First-principles data

formula; symmetry; system; theory; result
monoclinic K2CoSiO4; Pc; -; PBE+U; magnetic moment 0.38 μ_B/atom
tetragonal Ti2MnCo; P4/mmm; -; PET-OMat-S (machine-learned potential); mean atomic volume 13.1 Å³ per atom
hexagonal ZrMoN2; P-6m2; under biaxial strain of +2% in the (0001) plane; PBEsol; strain component in the direction normal to (0001) -1.076 %
monoclinic W4Ta3; C2/m; -; MACE-MPA-0 (machine-learned potential); mean atomic volume 16.9 Å³ per atom
rhombohedral ZrVWC2; R3m; -; TPSS; DOS near E_F (about ±0.2 eV) 0.329 states/eV per atom
tetragonal CoNiSi4; P4/mmm; under uniaxial strain of -2.4% in the [100] direction; r2SCAN; computed VBM–CBM gap 0.00 eV
tetragonal NaLuO2; I4_1/amd; biaxially strained by +2.25% in the (001) plane, cell otherwise fixed; optB88-vdW; computed minimum direct band gap 3.711 eV
monoclinic InMnNb2O8; C2/c; -; PBE+U; largest on-site spin moment 3.870 μ_B